Computed values

| Crystal | Case | Functional | Remark | Result |
|---|---|---|---|---|
| a-ZrO$_2$ | reaction Zr-O + H2O → Zr-OH + H-O of one molecule with one Zr-O bond, for one representative 2.05 Å Zr–O bond, attacked Zr coordinated by 6 O, leaving O by 3 Zr, at 99° and 125° to the breaking bond | transition-state theory on r2SCAN+rVV10 | not checked against measurements; a learned potential made the glass; other bonds change too; includes the molecule's move from another atom, where it may react more easily; the attacked bond doesn't fully break; no tunnelling or back reaction | decadic logarithm of the kinetic prefactor in s⁻¹ with the zero-point vibrational term at 25 °C 13.8; decadic logarithm of the kinetic prefactor in s⁻¹ with the zero-point vibrational term at 400 °C 13.5; decadic logarithm of the kinetic prefactor in s⁻¹ with the zero-point vibrational term at 900 °C 13.4 |
| hydrogenated amorphous silicon carbonitride (SiCN:H) with 39% H (modelled as Si36N22C28H54) | reaction Si-N + NH3 → Si-NH2 + H-N of one molecule with one Si-N bond, at one 1.77 Å bond picked for a low transition state, with the attacked Si bonded to 3 N and 1 C, and the leaving N to 3 Si at angles of 118° and 122° to the bond | transition-state theory on r2SCAN+rVV10 | not checked against measurements; the glass is a bond-switching model; rough, as the saddle's unstable mode wasn't resolved; no tunnelling or back reaction | decadic logarithm of the kinetic prefactor in s⁻¹ with the zero-point vibrational term at 900 °C 8.8 |
| fluorinated silicate glass (SiOF) containing 7 at.% F (Si$_{36}$F$_8$O$_{68}$ cell) | reaction Si-O + HCl → Si-Cl + H-O of one molecule with one Si-O bond, for one 1.62 Å Si–O bond chosen for its low-energy transition state, attacked Si coordinated by 4 O, leaving O by 2 Si, Si–O–Si angle 131° | transition-state theory on r2SCAN+rVV10 | not checked against measurements; the glass is a bond-switching model; rough, as the saddle's unstable mode wasn't resolved; leaves out any barrier to the bond's final parting; a higher saddle may lie on the way; no tunnelling or back reaction | decadic logarithm of the kinetic prefactor in s⁻¹ with the zero-point vibrational term at 900 °C 11.5 |
| borosilicate glass with a 4:15 molar ratio of boron to silicon (model composition Si$_{30}$B$_8$O$_{72}$) | reaction B-O + HF → B-F + H-O of one molecule with one B-O bond, one typical site, d(B–O) = 1.36 Å, ∠B–O–Si = 145°, attacked B coordination 3 O, leaving O coordination 1 B + 1 Si | transition-state theory on r2SCAN+rVV10 | not checked against measurements; the glass is a bond-switching model; the attacked bond doesn't fully break; no tunnelling or back reaction | decadic logarithm of the kinetic prefactor in s⁻¹ with the zero-point vibrational term at 900 °C 12.3 |
| a-Hf$_2$Si$_2$O$_5$N$_2$ | reaction Hf-N + H2O → Hf-OH + H-N of one molecule with one Hf-N bond, one typical 2.08 Å bond, attacked Hf coordination: 5 O + 2 N, leaving N coordination: 1 Si + 2 Hf, angles to the bond at that N: 106°, 122° | transition-state theory on r2SCAN+rVV10 | not checked against measurements; a learned potential made the glass; other bonds change too; includes the molecule's move from another atom, where it may react more easily; the attacked bond doesn't fully break; no tunnelling or back reaction | decadic logarithm of the kinetic prefactor in s⁻¹ with the zero-point vibrational term at 25 °C 14.1; decadic logarithm of the kinetic prefactor in s⁻¹ with the zero-point vibrational term at 400 °C 13.5; decadic logarithm of the kinetic prefactor in s⁻¹ with the zero-point vibrational term at 900 °C 13.4 |
| a-SiO$_2$ | reaction Si-O + NH3 → Si-NH2 + H-O of one molecule with one Si-O bond, single typical site: bond length 1.63 Å, Si under attack with 4 O neighbors, departing O with 2 Si neighbors and a bond angle of 125° | transition-state theory on r2SCAN+rVV10 | not checked against measurements; a learned potential made the glass; rough, as the saddle's unstable mode wasn't resolved; no tunnelling or back reaction | decadic logarithm of the kinetic prefactor in s⁻¹ with the zero-point vibrational term at 25 °C 11.7; common logarithm of the rate constant in s⁻¹ at T = 400 °C, given a molecule neighboring the bond -4.3; log10 of the number of reactions per bond per second at 400 °C when equilibrated with the gas at 1 bar -8.9; decadic logarithm of the kinetic prefactor in s⁻¹ with the zero-point vibrational term at 400 °C 11.4; common logarithm of the rate constant in s⁻¹ at T = 900 °C, given a molecule neighboring the bond 2.3; log10 of the number of reactions per bond per second at 900 °C when equilibrated with the gas at 1 bar -2.9 |
| Si$_{22}$C$_{22}$O$_{33}$H$_{66}$ supercell representing low-k OSG (SiCOH) with one terminal methyl per Si | reaction Si-O + HCl → Si-Cl + H-O of one molecule with one Si-O bond, at one 1.64 Å bond picked for a low transition state, with the attacked Si bonded to O at 1.62, O at 1.64, O at 1.65 and C at 1.84 Å, and the leaving O to 2 Si at an angle of 127° to the bond | transition-state theory on r2SCAN+rVV10 | not checked against measurements; the glass is a bond-switching model; rough, as the saddle's unstable mode wasn't resolved; no tunnelling or back reaction | decadic logarithm of the kinetic prefactor in s⁻¹ with the zero-point vibrational term at 25 °C 10.7; common logarithm of the rate constant in s⁻¹ at T = 400 °C, given a molecule neighboring the bond 1.6; log10 of the number of reactions per bond per second at 400 °C when equilibrated with the gas at 1 bar -1.8; decadic logarithm of the kinetic prefactor in s⁻¹ with the zero-point vibrational term at 400 °C 11.3; common logarithm of the rate constant in s⁻¹ at T = 900 °C, given a molecule neighboring the bond 5.9; log10 of the number of reactions per bond per second at 900 °C when equilibrated with the gas at 1 bar 1.3 |
| phosphosilicate glass with one P to eight Si (modelled as Si32P4O74) | reaction P=O + HF → P(F)-OH of one molecule with one P=O bond, at one 1.45 Å bond picked as typical, with the attacked P bonded to O at 1.45, O at 1.55, O at 1.55 and O at 1.59 Å, and the double bond's O to 1 P | transition-state theory on r2SCAN+rVV10 | not checked against measurements; the glass is a bond-switching model; no tunnelling or back reaction | decadic logarithm of the kinetic prefactor in s⁻¹ with the zero-point vibrational term at 25 °C 12.4; common logarithm of the rate constant in s⁻¹ at T = 400 °C, given a molecule neighboring the bond 2.8; log10 of the number of reactions per bond per second at 400 °C when equilibrated with the gas at 1 bar 1.3; decadic logarithm of the kinetic prefactor in s⁻¹ with the zero-point vibrational term at 400 °C 12.1; common logarithm of the rate constant in s⁻¹ at T = 900 °C, given a molecule neighboring the bond 6.7; log10 of the number of reactions per bond per second at 900 °C when equilibrated with the gas at 1 bar 3.1 |
| porous OSG (SiCOH) network of composition Si$_{27}$C$_{18}$O$_{45}$H$_{54}$ with three Si atoms for every two methyl groups | reaction Si-CH3 + H2 → Si-H + CH4 of one molecule with one Si-CH3 bond, scission of one 1.84 Å bond chosen for its low-lying transition state, with 3 O and 1 C around the attacked silicon and 3 H and 1 Si around the leaving carbon, whose other bonds lie 109°, 111° and 112° from it | transition-state theory on r2SCAN+rVV10 | not checked against measurements; the glass is a bond-switching model; other bonds change too; no tunnelling or back reaction | decadic logarithm of the kinetic prefactor in s⁻¹ with the zero-point vibrational term at 900 °C 8.9 |
| organosilicate glass (SiCOH) with one methyl group to three Si (modelled as Si30C10O55H30) | reaction Si-CH3 + HF → Si-F + CH4 of one molecule with one Si-CH3 bond, at one 1.84 Å bond picked as typical, with the attacked Si bonded to 3 O and 1 C, and the leaving C to 3 H and 1 Si at angles of 111°, 111° and 111° to the bond | transition-state theory on r2SCAN+rVV10 | not checked against measurements; the glass is a bond-switching model; no tunnelling or back reaction | decadic logarithm of the kinetic prefactor in s⁻¹ with the zero-point vibrational term at 25 °C 13.2; common logarithm of the rate constant in s⁻¹ at T = 400 °C, given a molecule neighboring the bond -2.1; log10 of the number of reactions per bond per second at 400 °C when equilibrated with the gas at 1 bar -4.6; decadic logarithm of the kinetic prefactor in s⁻¹ with the zero-point vibrational term at 400 °C 12.3; common logarithm of the rate constant in s⁻¹ at T = 900 °C, given a molecule neighboring the bond 3.7; log10 of the number of reactions per bond per second at 900 °C when equilibrated with the gas at 1 bar -0.2 |
| a-Si$_3$N$_4$ | reaction Si-N + NH3 → Si-NH2 + H-N of one molecule with one Si-N bond, local geometry of one site picked for low-energy transition and final states: 1.65 Å bond from the attacked Si (4 N ligands) to the leaving N (bound to 3 Si, angles to the bond 118° and 132°) | transition-state theory on r2SCAN+rVV10 | not checked against measurements; a learned potential made the glass; the attacked bond doesn't fully break; no tunnelling or back reaction | decadic logarithm of the kinetic prefactor in s⁻¹ with the zero-point vibrational term at 25 °C 14.9; common logarithm of the rate constant in s⁻¹ at T = 400 °C, given a molecule neighboring the bond 4.0; log10 of the number of reactions per bond per second at 400 °C when equilibrated with the gas at 1 bar 0.2; decadic logarithm of the kinetic prefactor in s⁻¹ with the zero-point vibrational term at 400 °C 13.9; common logarithm of the rate constant in s⁻¹ at T = 900 °C, given a molecule neighboring the bond 8.0; log10 of the number of reactions per bond per second at 900 °C when equilibrated with the gas at 1 bar 2.1 |
| Si$_{36}$O$_{75}$H$_6$ model of amorphous SiO$_2$ with a 1:6 OH-to-Si ratio | reaction Si-O + NH3 → Si-NH2 + H-O of one molecule with one Si-O bond, for one 1.63 Å Si–O bond chosen for its low-energy transition state, attacked Si coordinated by 4 O, leaving O by 2 Si, Si–O–Si angle 138° | transition-state theory on r2SCAN+rVV10 | not checked against measurements; the glass is a bond-switching model; rough, as the saddle's unstable mode wasn't resolved; no tunnelling or back reaction | decadic logarithm of the kinetic prefactor in s⁻¹ with the zero-point vibrational term at 25 °C 13.7; common logarithm of the rate constant in s⁻¹ at T = 400 °C, given a molecule neighboring the bond 6.9; log10 of the number of reactions per bond per second at 400 °C when equilibrated with the gas at 1 bar 2.9; decadic logarithm of the kinetic prefactor in s⁻¹ with the zero-point vibrational term at 400 °C 12.8; common logarithm of the rate constant in s⁻¹ at T = 900 °C, given a molecule neighboring the bond 9.2; log10 of the number of reactions per bond per second at 900 °C when equilibrated with the gas at 1 bar 3.9 |
| SiOCN glass (H atomic fraction 11%, model stoichiometry Si$_{40}$O$_{40}$N$_{18}$C$_{10}$H$_{14}$) | reaction Si-O + H2 → Si-H + H-O of one molecule with one Si-O bond, attack at the Si of one SiO3N1 unit, 1.62 Å bond taken as typical, leaving O shared by 2 Si with a bridging angle of 120° | transition-state theory on r2SCAN+rVV10 | not checked against measurements; the glass is a bond-switching model; the attacked bond doesn't fully break; no tunnelling or back reaction | decadic logarithm of the kinetic prefactor in s⁻¹ with the zero-point vibrational term at 900 °C 10.2 |
| a-Si$_2$N$_2$O | reaction Si-O + H2 → Si-H + H-O of one molecule with one Si-O bond, single site chosen for low product energy, bond length: 1.68 Å, attacked Si coordination: 3 O + 1 N, leaving O coordination: 2 Si, bond angle at that O: 89° | transition-state theory on r2SCAN+rVV10 | not checked against measurements; a learned potential made the glass; no tunnelling or back reaction | decadic logarithm of the kinetic prefactor in s⁻¹ with the zero-point vibrational term at 25 °C 13.0; common logarithm of the rate constant in s⁻¹ at T = 400 °C, given a molecule neighboring the bond -2.4; log10 of the number of reactions per bond per second at 400 °C when equilibrated with the gas at 1 bar -11.2; decadic logarithm of the kinetic prefactor in s⁻¹ with the zero-point vibrational term at 400 °C 12.6; common logarithm of the rate constant in s⁻¹ at T = 900 °C, given a molecule neighboring the bond 3.8; log10 of the number of reactions per bond per second at 900 °C when equilibrated with the gas at 1 bar -3.6 |
| amorphous Si4O5N2 | reaction Si-O + NH3 → Si-NH2 + H-O of one molecule with one Si-O bond, at one 1.62 Å bond picked as typical, with the attacked Si bonded to 3 O and 1 N, and the leaving O to 2 Si at an angle of 124° to the bond | transition-state theory on r2SCAN+rVV10 | not checked against measurements; a learned potential made the glass; the attacked bond doesn't fully break; no tunnelling or back reaction | decadic logarithm of the kinetic prefactor in s⁻¹ with the zero-point vibrational term at 25 °C 11.5; common logarithm of the rate constant in s⁻¹ at T = 400 °C, given a molecule neighboring the bond -7.4; log10 of the number of reactions per bond per second at 400 °C when equilibrated with the gas at 1 bar -12.7; decadic logarithm of the kinetic prefactor in s⁻¹ with the zero-point vibrational term at 400 °C 11.4; common logarithm of the rate constant in s⁻¹ at T = 900 °C, given a molecule neighboring the bond 0.6; log10 of the number of reactions per bond per second at 900 °C when equilibrated with the gas at 1 bar -5.2 |
| hybrid organosilica glass (SiCOH) with CH$_2$ substituted for one in four bridging oxygens (simulation cell Si$_{32}$C$_{16}$O$_{48}$H$_{32}$) | reaction Si-O + HBr → Si-Br + H-O of one molecule with one Si-O bond, one bond chosen for a low TS, 1.64 Å long, coordination 3 O + 1 C at the attacked Si and 2 Si at the leaving O, angle at that O 135° | transition-state theory on r2SCAN+rVV10 | not checked against measurements; the glass is a bond-switching model; rough, as the saddle's unstable mode wasn't resolved; no tunnelling or back reaction | decadic logarithm of the kinetic prefactor in s⁻¹ with the zero-point vibrational term at 900 °C 11.8 |